Within r2SCAN+rVV10, TlAuPaTe₄ (space group P2₁/m) is found to have a n(Tl 6s) per atom summed over filled states of 1.9, a normalized first moment of the occupied Tl 6s projected density of states about EF of -5.56 eV, a n(Tl 6p) per atom summed over filled states of 1.1, a n(Au 5d) per atom summed over filled states of 9.6, a normalized first moment of the occupied Au 5d projected density of states about EF of -4.82 eV and a n(Pa 6d) per atom summed over filled states of 2.9.
Within r2SCAN+rVV10, NbV3Se2S6 (space group Pmm2) is found to have a n(Nb 4d) per atom summed over filled states of 4.0, a n(V 3d) per atom summed over filled states of 3.8, a normalized first moment of the occupied V 3d projected density of states about EF of -2.43 eV, a n(Se 4p) per atom summed over filled states of 4.3, a normalized first moment of the occupied Se 4p projected density of states about EF of -2.93 eV and a n(S 3p) per atom summed over filled states of 4.4.
Sr₂AmO₄ (space group Pbam) was studied in DFT-r2SCAN, where its n(Am 6d) per atom summed over filled states equals 1.4, its americium 6d band centre (filled states only, valence band top at zero) equals -3.46 eV, its n(Am 5f) per atom summed over filled states equals 5.9, its americium 5f band centre (filled states only, valence band top at zero) equals -1.16 eV, its n(O 2p) per atom summed over filled states equals 5.0 and its oxygen 2p band centre (filled states only, valence band top at zero) equals -2.78 eV.
Within DFT-r2SCAN, BaRh₂P₄ (space group I4/mmm) is found to have a n(Ba 5p) per atom summed over filled states of 6.0, a normalized first moment of the occupied Ba 5p projected density of states about EF of -13.36 eV, a n(Rh 4d) per atom summed over filled states of 8.4, a normalized first moment of the occupied Rh 4d projected density of states about EF of -3.35 eV, a n(P 3p) per atom summed over filled states of 3.6 and a normalized first moment of the occupied P 3p projected density of states about EF of -4.82 eV.
Rb2TlAlAs2 (space group Ibam) was studied in r2SCAN+rVV10, where its n(Rb 4p) per atom summed over filled states equals 6.0, its rubidium 4p band centre (filled states only, valence band top at zero) equals -12.53 eV, its n(Tl 6s) per atom summed over filled states equals 1.8, its thallium 6s band centre (filled states only, valence band top at zero) equals -5.64 eV, its n(Tl 6p) per atom summed over filled states equals 1.4 and its n(Al 3p) per atom summed over filled states equals 1.8.
Gd₂PtAl₄Ge₂ (space group I4/mmm) was studied in DFT-r2SCAN, where its n(Al 3p) per atom summed over filled states equals 2.0, its normalized first moment of the occupied Al 3p projected density of states about EF equals -4.61 eV, its n(Ge 4s) per atom summed over filled states equals 1.3, its normalized first moment of the occupied Ge 4s projected density of states about EF equals -9.02 eV, its n(Ge 4p) per atom summed over filled states equals 3.0 and its normalized first moment of the occupied Ge 4p projected density of states about EF equals -3.18 eV.
Mg3Ga3Sn (space group P63/m) was studied in DFT-r2SCAN, where its n(Sn 5p) per atom summed over filled states equals 3.6 and its normalized first moment of the occupied Sn 5p projected density of states about EF equals -2.89 eV.
YRh₂Pd₃ (space group Cmmm) was studied in DFT-r2SCAN, where its n(Y 4d) per atom summed over filled states equals 1.8, its normalized first moment of the occupied Y 4d projected density of states about EF equals -2.56 eV, its n(Pd 4d) per atom summed over filled states equals 9.2, its normalized first moment of the occupied Pd 4d projected density of states about EF equals -3.15 eV, its n(Rh 4d) per atom summed over filled states equals 8.3 and its normalized first moment of the occupied Rh 4d projected density of states about EF equals -2.35 eV.
Within DFT-r2SCAN, Be₂Sn₂AsP₃ (space group C2) is found to have a n(Sn 5s) per atom summed over filled states of 1.3, a tin 5s band centre (filled states only, valence band top at zero) of -8.02 eV, a n(Sn 5p) per atom summed over filled states of 2.2, a n(As 4s) per atom summed over filled states of 1.4, an arsenic 4s band centre (filled states only, valence band top at zero) of -10.91 eV and a n(As 4p) per atom summed over filled states of 3.6.
Within DFT-r2SCAN, MgAu₅ (space group P-62m) is found to have a n(Au 5d) per atom summed over filled states of 9.8 and a normalized first moment of the occupied Au 5d projected density of states about EF of -4.51 eV.
Within DFT-r2SCAN, MgNb₂C (space group P6₃/mmc) is found to have a n(Nb 4d) per atom summed over filled states of 4.2, a normalized first moment of the occupied Nb 4d projected density of states about EF of -2.55 eV, a n(C 2p) per atom summed over filled states of 3.2 and a normalized first moment of the occupied C 2p projected density of states about EF of -4.51 eV.
Within r2SCAN+U+rVV10, manganese(IV) chloride (space group P2/c) is found to have a n(Mn 3d) per atom summed over filled states of 5.1, a manganese 3d band centre (filled states only, valence band top at zero) of -4.05 eV, a n(Cl 3p) per atom summed over filled states of 5.3 and a chlorine 3p band centre (filled states only, valence band top at zero) of -2.11 eV.
Within r2SCAN+rVV10, C₃₀H₁₆Cl₂CuN₄O₄ (space group P-1) is found to have a n(N 2p) per atom summed over filled states of 3.2, a nitrogen 2p band centre (filled states only, valence band top at zero) of -5.93 eV, a n(H 1s) per atom summed over filled states of 0.7, a hydrogen 1s band centre (filled states only, valence band top at zero) of -5.83 eV, a n(Cu 3d) per atom summed over filled states of 9.3 and a copper 3d band centre (filled states only, valence band top at zero) of -2.08 eV.
fluorobenzoic acid (space group P2₁/c) was studied in r2SCAN+rVV10, where its n(F 2p) per atom summed over filled states equals 5.3 and its fluorine 2p band centre (filled states only, valence band top at zero) equals -5.61 eV.
MnNiRh₂ (space group I-4m2) was studied in DFT-r2SCAN, where its n(Mn 3d) per atom summed over filled states equals 5.5, its normalized first moment of the occupied Mn 3d projected density of states about EF equals -2.91 eV, its n(Ni 3d) per atom summed over filled states equals 8.8, its normalized first moment of the occupied Ni 3d projected density of states about EF equals -1.82 eV, its n(Rh 4d) per atom summed over filled states equals 8.3 and its normalized first moment of the occupied Rh 4d projected density of states about EF equals -2.94 eV.
Within r2SCAN+rVV10, CsAgTe3 (space group C2/c) is found to have a n(Cs 5p) per atom summed over filled states of 6.0, a cesium 5p band centre (filled states only, valence band top at zero) of -8.63 eV, a n(Ag 4d) per atom summed over filled states of 9.8, a silver 4d band centre (filled states only, valence band top at zero) of -4.25 eV, a n(Te 5s) per atom summed over filled states of 1.9 and a tellurium 5s band centre (filled states only, valence band top at zero) of -10.98 eV.
SrSnO3 (space group R-3c) was studied in DFT-r2SCAN, where its n(Sn 5s) per atom summed over filled states equals 0.6, its tin 5s band centre (filled states only, valence band top at zero) equals -6.56 eV, its n(Sn 5p) per atom summed over filled states equals 0.9, its tin 5p band centre (filled states only, valence band top at zero) equals -3.68 eV, its n(O 2p) per atom summed over filled states equals 5.2 and its oxygen 2p band centre (filled states only, valence band top at zero) equals -1.71 eV.
Within DFT-r2SCAN, half-Heusler ZrCoSn is found to have a n(Zr 4d) per atom summed over filled states of 3.1, a normalized first moment of the occupied Zr 4d projected density of states about EF of -1.84 eV, a n(Co 3d) per atom summed over filled states of 7.8, a normalized first moment of the occupied Co 3d projected density of states about EF of -1.97 eV, a n(Sn 5s) per atom summed over filled states of 1.4 and a normalized first moment of the occupied Sn 5s projected density of states about EF of -7.75 eV.
Within DFT-r2SCAN, YScSn (space group P4/nmm) is found to have a n(Y 4d) per atom summed over filled states of 2.0, a normalized first moment of the occupied Y 4d projected density of states about EF of -1.57 eV, a n(Sc 3d) per atom summed over filled states of 1.8, a normalized first moment of the occupied Sc 3d projected density of states about EF of -1.19 eV, a n(Sn 5s) per atom summed over filled states of 1.4 and a normalized first moment of the occupied Sn 5s projected density of states about EF of -7.53 eV.
Tl₃Ba₂PaS₆ (space group C2/m) was studied in r2SCAN+rVV10, where its n(Pa 5f) per atom summed over filled states equals 1.6, its protactinium 5f band centre (filled states only, valence band top at zero) equals -1.06 eV, its n(S 3p) per atom summed over filled states equals 4.8 and its sulfur 3p band centre (filled states only, valence band top at zero) equals -1.63 eV.
CaLaIrPd (space group F-43m) was studied in DFT-r2SCAN, where its n(Pd 4d) per atom summed over filled states equals 9.4 and its normalized first moment of the occupied Pd 4d projected density of states about EF equals -2.73 eV.
CuAg8Ga2 (space group C2/m) was studied in DFT-r2SCAN, where its n(Cu 3d) per atom summed over filled states equals 9.8, its normalized first moment of the occupied Cu 3d projected density of states about EF equals -2.34 eV, its n(Ag 4d) per atom summed over filled states equals 9.8, its normalized first moment of the occupied Ag 4d projected density of states about EF equals -5.04 eV, its n(Ga 4s) per atom summed over filled states equals 1.4 and its normalized first moment of the occupied Ga 4s projected density of states about EF equals -6.30 eV.
Within DFT-r2SCAN, Mg₈Pt₂Zn (space group Immm) is found to have a n(Pt 5d) per atom summed over filled states of 9.5, a normalized first moment of the occupied Pt 5d projected density of states about EF of -3.42 eV, a n(Zn 3d) per atom summed over filled states of 10 and a normalized first moment of the occupied Zn 3d projected density of states about EF of -7.46 eV.
Within DFT-r2SCAN, Cu₂O₂F (space group C2/c) is found to have a n(Cu 3d) per atom summed over filled states of 9.1, a normalized first moment of the occupied Cu 3d projected density of states about EF of -3.03 eV, a n(O 2p) per atom summed over filled states of 5.0, a normalized first moment of the occupied O 2p projected density of states about EF of -3.96 eV, a n(F 2p) per atom summed over filled states of 5.6 and a normalized first moment of the occupied F 2p projected density of states about EF of -5.24 eV.
Within DFT-r2SCAN, Nb2Ru5Si (space group Pbam) is found to have a n(Nb 4d) per atom summed over filled states of 4.0, a normalized first moment of the occupied Nb 4d projected density of states about EF of -3.22 eV, a n(Ru 4d) per atom summed over filled states of 7.3, a normalized first moment of the occupied Ru 4d projected density of states about EF of -2.73 eV, a n(Si 3p) per atom summed over filled states of 2.8 and a normalized first moment of the occupied Si 3p projected density of states about EF of -4.22 eV.
Within DFT-r2SCAN, Rh₂InSn (space group I4/mmm) is found to have a n(Sn 5s) per atom summed over filled states of 1.2, a normalized first moment of the occupied Sn 5s projected density of states about EF of -8.77 eV, a n(Sn 5p) per atom summed over filled states of 2.5 and a normalized first moment of the occupied Sn 5p projected density of states about EF of -4.66 eV.
Ti₆CuAl (space group P-6m2) was studied in DFT-r2SCAN, where its n(Ti 3d) per atom summed over filled states equals 3.0, its normalized first moment of the occupied Ti 3d projected density of states about EF equals -1.31 eV, its n(Cu 3d) per atom summed over filled states equals 9.6, its normalized first moment of the occupied Cu 3d projected density of states about EF equals -3.19 eV, its n(Al 3p) per atom summed over filled states equals 2.7 and its normalized first moment of the occupied Al 3p projected density of states about EF equals -2.37 eV.
La₃OS₃ (space group Pnma) was studied in DFT-r2SCAN, where its n(S 3p) per atom summed over filled states equals 4.6 and its sulfur 3p band centre (filled states only, valence band top at zero) equals -4.06 eV.
Within DFT-r2SCAN, Sr₂Ag₁₂Ga₅ (space group R-3m) is found to have a n(Ag 4d) per atom summed over filled states of 9.8, a normalized first moment of the occupied Ag 4d projected density of states about EF of -5.07 eV, a n(Ga 4s) per atom summed over filled states of 1.3, a normalized first moment of the occupied Ga 4s projected density of states about EF of -6.41 eV, a n(Ga 4p) per atom summed over filled states of 2.6 and a normalized first moment of the occupied Ga 4p projected density of states about EF of -3.30 eV.
Within DFT-r2SCAN, Ba₃Ag₂Ge₄ (space group C2/m) is found to have a n(Ba 5p) per atom summed over filled states of 6.0, a normalized first moment of the occupied Ba 5p projected density of states about EF of -13.70 eV, a n(Ag 4d) per atom summed over filled states of 9.8, a normalized first moment of the occupied Ag 4d projected density of states about EF of -4.99 eV, a n(Ge 4s) per atom summed over filled states of 1.6 and a normalized first moment of the occupied Ge 4s projected density of states about EF of -8.22 eV.
Within r2SCAN+rVV10, CsSb₂S₄ (space group P-1) is found to have a n(Cs 5p) per atom summed over filled states of 6.0, a cesium 5p band centre (filled states only, valence band top at zero) of -8.01 eV, a n(Sb 5s) per atom summed over filled states of 1.8, an antimony 5s band centre (filled states only, valence band top at zero) of -8.39 eV, a n(Sb 5p) per atom summed over filled states of 2.5 and a n(S 3p) per atom summed over filled states of 4.6.
Mo₃Se₃I (space group R-3) was studied in DFT-r2SCAN, where its n(Mo 4d) per atom summed over filled states equals 5.2, its normalized first moment of the occupied Mo 4d projected density of states about EF equals -2.43 eV, its n(Se 4p) per atom summed over filled states equals 4.4, its normalized first moment of the occupied Se 4p projected density of states about EF equals -3.23 eV, its n(I 5p) per atom summed over filled states equals 5.0 and its normalized first moment of the occupied I 5p projected density of states about EF equals -3.57 eV.